Calculated properties

When Heusler AlNbNi2 is calculated with r2SCAN meta-GGA, the net spin moment is 0.0 Bohr magnetons per atom.
We ran PBE bands corrected to HSE06 with PBE electron-phonon scattering, in energy-diffusion and device equations on a 4-micron 4H-Al3GaN4 layer with 2E15/cm³ doping and found that its electrical breakdown voltage is 1840 V and its E_crit is 4.66 MV/cm.
When cubic perovskite BaMoO3 (Pm-3m) is calculated with r2SCAN meta-GGA, the net spin moment is 0.0 Bohr magnetons per atom.
When PdYCaSi2 (No. 107) is calculated with the learned potential PET-MAD, at its own relaxed structure and not DFT's, the MLIP-relaxed volume is 21.52 Å³/atom, the ML-potential energy of formation for structures optimised with the same potential is -0.425 eV per atom and the energy relative to competing phases from a machine-learning potential at its own optimized geometries is 458 meV per atom.
We ran VASP (PBE) on Cu-on-Cu(100) growth (substrate temperature 355 K, deposition rate 0.3 ML/s) and found that its terrace diffusion barrier Ed is 0.547 eV, its log10 island density (cm^-2) is 12.66, its proportion of seed left uncovered after 1 monolayers is 28.6 % and its fraction of atoms incorporated into the seed layer by exchange is 0.0 %.
We ran our DFT code (r2SCAN) on ZnTe–ZnSe alloy (40% ZnSe) doped with N to 10^20 cm⁻³, grown at 500 °C, anion share 0 and a hydrogen partial pressure of 10^0 bar, with a post-growth anneal at 450 °C and found that its log₁₀(p/cm⁻³) is 19.97, its common logarithm of the solubility per cubic centimeter is 18.57 and its chemical potential excess over saturation is 0.221 eV.
When a crystal of WSe2 grown at anion share 0.3 and a temperature of 1050 °C, with tantalum doping of 10^17.4 per cm³ is calculated with VASP (PBEsol) (remark: an upper limit), the log₁₀ of the charge carried by compensating defects in e per cm³ is 12.
When the (011) surface of B19 TiPt (Pmma) is calculated with r2SCAN+rVV10, the surface formation energy is 2.5 J/m².
When PaAcO4 (No. 166) is calculated with r2SCAN meta-GGA, the cell volume per atom is 15 Å³/atom.
We ran r2SCAN meta-GGA on InOCl (P4/nmm) and found that its cell volume per atom is 24 Å³/atom.
When cubic BN, doped with 10^18.7 cm⁻³ Be, grown at 1700 °C with anion share 1 is calculated with our DFT code (r2SCAN) (remark: an upper limit), the log₁₀ of the charge carried by compensating defects in e per cm³ is 12.
When the (10-14) surface of TbNbC2 (R-3m) is calculated with RPBE, the H adsorption energy (RPBE) is -0.83 eV.